Computed values

Q: What does r²SCAN give for Sc4SbTe4 [C2/m] (-3% uniaxial strain along [001], other dimensions held)?
A: The mean nearest-neighbour (NN) spacing is 2.890 Å, the shortest Te–neighbor distance in the first coordination shell is 2.872 Å and the distance from tellurium to the furthest atom in its first coordination sphere is 2.949 Å.

Task: estimate the r²SCAN result for Ti2S [No. 194] (in the unit cell of Hf2S).
Answer: mean nearest-neighbour (NN) spacing 2.615 Å and mean Ti-site bond distance (CN = 3) 2.615 Å

Task: estimate the r²SCAN result for La2NiZn [Amm2] (+3% biaxial strain in the (001) plane, other dimensions held).
Answer: mean nearest-neighbour (NN) spacing 2.802 Å, shortest Ni–neighbor distance in the first coordination shell 2.666 Å and distance from nickel to the furthest atom in its first coordination sphere 3.272 Å

Task: estimate the HSE result for CdS [No. 160] (biaxially strained by +2.25% in the (0001) plane, cell otherwise fixed).
Answer: mean nearest-neighbour (NN) spacing 2.583 Å, shortest S–neighbor distance in the first coordination shell 2.583 Å and distance from sulfur to the furthest atom in its first coordination sphere 2.591 Å

Task: estimate the r²SCAN result for Sc3HfTa2P6 [No. 12] (in the unit cell of Sc3HfZr2P6).
Answer: mean nearest-neighbour (NN) spacing 2.586 Å and mean Ta-site bond distance (CN = 6) 2.597 Å

Task: estimate the r²SCAN result for CdSc2Ag [P4/mmm] (on the lattice of CdY2Ag).
Answer: mean nearest-neighbour (NN) spacing 3.152 Å and mean Sc-site bond distance (CN = 14) 3.401 Å

Q: What does r²SCAN give for ordered Ga0.25Al0.75As0.25Sb0.75 [No. 156] (+2.4% [0001] uniaxial strain, lateral dimensions fixed)?
A: The mean nearest-neighbour (NN) spacing is 2.612 Å, the shortest Al–neighbor distance in the first coordination shell is 2.512 Å and the distance from aluminum to the furthest atom in its first coordination sphere is 2.721 Å.

Q: What does r²SCAN give for Hg5S2SeTe2 [C2/m] (on the lattice of Sn5S2SeTe2)?
A: The mean nearest-neighbour (NN) spacing is 2.710 Å and the mean Hg-site bond distance (CN = 6) is 3.053 Å.

Q: What does r²SCAN give for Ta4CoSi [No. 97] (+1.6% [110] uniaxial strain, lateral dimensions fixed)?
A: The mean nearest-neighbour (NN) spacing is 2.590 Å, the shortest Co–neighbor distance in the first coordination shell is 2.487 Å and the distance from cobalt to the furthest atom in its first coordination sphere is 2.652 Å.

Q: What does r²SCAN give for ScAl2N3 [I-4m2] (+2% uniaxial strain along [001], other dimensions held)?
A: The mean nearest-neighbour (NN) spacing is 1.955 Å, the shortest Al–neighbor distance in the first coordination shell is 1.928 Å and the distance from aluminum to the furthest atom in its first coordination sphere is 1.930 Å.

Q: What does r²SCAN give for AgNiP [No. 216] (in the unit cell of CuNiP)?
A: The mean nearest-neighbour (NN) spacing is 2.302 Å and the mean Ag-site bond distance (CN = 4) is 2.302 Å.

Q: What does HSE give for zinc-blende CdTe (+1.6% [110] uniaxial strain, lateral dimensions fixed)?
A: The mean nearest-neighbour (NN) spacing is 2.853 Å, the shortest Te–neighbor distance in the first coordination shell is 2.853 Å and the distance from tellurium to the furthest atom in its first coordination sphere is 2.862 Å.

Q: What does r²SCAN give for AlB2PAs2 [No. 44] (+3.6% [010] uniaxial strain, lateral dimensions fixed)?
A: The mean nearest-neighbour (NN) spacing is 2.113 Å, the shortest Al–neighbor distance in the first coordination shell is 2.317 Å and the distance from aluminum to the furthest atom in its first coordination sphere is 2.478 Å.

Q: What does r²SCAN give for Ir2PdGa3 [P4/mmm] (+4.5% shear strain between [100] and [001])?
A: The mean nearest-neighbour (NN) spacing is 2.597 Å, the shortest Ga–neighbor distance in the first coordination shell is 2.586 Å and the distance from gallium to the furthest atom in its first coordination sphere is 3.245 Å.

Task: estimate the GGA-PBEsol result for V6Zn2C [Immm] (on the lattice of V6Al2C).
Answer: mean nearest-neighbour (NN) spacing 2.154 Å and mean Zn-site bond distance (CN = 12) 2.740 Å

Q: What does GGA-PBEsol give for LaCoSi [No. 129] (in the unit cell of YCoSi)?
A: The mean nearest-neighbour (NN) spacing is 2.498 Å and the mean La-site bond distance (CN = 8) is 2.967 Å.

Q: What does r²SCAN give for H4PbNCl3 [No. 146] (shear strain of +2.25% between the [1-100] and [0001] directions)?
A: The mean nearest-neighbour (NN) spacing is 1.638 Å, the shortest Cl–neighbor distance in the first coordination shell is 2.253 Å and the distance from chlorine to the furthest atom in its first coordination sphere is 2.265 Å.

Q: What does r²SCAN give for fcc Ir (+1.6% [110] uniaxial strain, lateral dimensions fixed)?
A: The mean nearest-neighbour (NN) spacing is 2.718 Å, the shortest Ir–neighbor distance in the first coordination shell is 2.718 Å and the distance from iridium to the furthest atom in its first coordination sphere is 2.762 Å.

Task: estimate the r²SCAN result for CsYSe2 [No. 166] (in the unit cell of CsLaSe2).
Answer: mean nearest-neighbour (NN) spacing 3.174 Å and mean Y-site bond distance (CN = 6) 2.984 Å

Q: What does r²SCAN give for ordered GaP0.4Sb0.6 [No. 44] (in the unit cell of In5P2Sb3)?
A: The mean nearest-neighbour (NN) spacing is 2.635 Å and the mean Ga-site bond distance (CN = 4) is 2.728 Å.

Task: estimate the r²SCAN result for C [No. 227] (shear strain of +2.25% between the [001] and [110] directions).
Answer: mean nearest-neighbour (NN) spacing 1.527 Å, shortest C–neighbor distance in the first coordination shell 1.527 Å and distance from carbon to the furthest atom in its first coordination sphere 1.557 Å

Q: What does r²SCAN give for LaOH [R-3m] (on the lattice of AcOH)?
A: The mean nearest-neighbour (NN) spacing is 2.479 Å and the mean La-site bond distance (CN = 8) is 2.593 Å.

Q: What does r²SCAN give for TaAs [No. 109] (+1.5% [001] uniaxial strain, lateral dimensions fixed)?
A: The mean nearest-neighbour (NN) spacing is 2.626 Å, the shortest Ta–neighbor distance in the first coordination shell is 2.626 Å and the distance from tantalum to the furthest atom in its first coordination sphere is 2.627 Å.

Task: estimate the r²SCAN result for MgHfIrAl [F-43m] (on the lattice of MgHfIrGa).
Answer: mean nearest-neighbour (NN) spacing 2.788 Å and mean Al-site bond distance (CN = 8) 2.788 Å

Task: estimate the GGA-PBEsol result for LiFeCl6 [No. 2] (in the unit cell of LiRuCl6).
Answer: mean nearest-neighbour (NN) spacing 2.262 Å and mean Fe-site bond distance (CN = 6) 2.219 Å

Q: What does r²SCAN give for Co3NiRu4 [No. 229] (in the unit cell of Co3NiMn4)?
A: The mean nearest-neighbour (NN) spacing is 2.478 Å and the mean Ru-site bond distance (CN = 8) is 2.478 Å.

Q: What does HSE give for PbSe2 [No. 205] (biaxially strained by +2.4% in the (111) plane, cell otherwise fixed)?
A: The mean nearest-neighbour (NN) spacing is 2.624 Å, the shortest Se–neighbor distance in the first coordination shell is 2.365 Å and the distance from selenium to the furthest atom in its first coordination sphere is 2.366 Å.

Task: estimate the r²SCAN result for RbAgSb2S4 [No. 5] (in the unit cell of RbKSb2S4) (remark: doubtful: a control may not isolate what it is meant to, or may not be quite as described).
Answer: mean nearest-neighbour (NN) spacing 2.573 Å and mean Ag-site bond distance (CN = 6) 3.267 Å

Task: estimate the r2SCAN+D3(BJ) result for LaSc2F3At6 [No. 8] (in the unit cell of LaY2F3At6).
Answer: mean nearest-neighbour (NN) spacing 2.741 Å and mean Sc-site bond distance (CN = 3) 2.373 Å

Q: What does r²SCAN give for ordered Mg0.2Zn0.8Se [No. 119] (biaxially strained by -4.5% in the (001) plane, cell otherwise fixed)?
A: The mean nearest-neighbour (NN) spacing is 2.396 Å, the shortest Mg–neighbor distance in the first coordination shell is 2.476 Å and the distance from magnesium to the furthest atom in its first coordination sphere is 2.476 Å.

Task: estimate the GGA-PBEsol result for ordered Ba0.5Sr0.5FeC3 [No. 225] (in the unit cell of BaSrFe2O6).
Answer: mean nearest-neighbour (NN) spacing 2.078 Å and mean C-site bond distance (CN = 2) 1.919 Å

Q: What does r²SCAN give for In3Sc2Au2Zn [No. 115] (in the unit cell of Mg3Sc2Au2Zn)?
A: The mean nearest-neighbour (NN) spacing is 2.864 Å and the mean In-site bond distance (CN = 14) is 3.090 Å.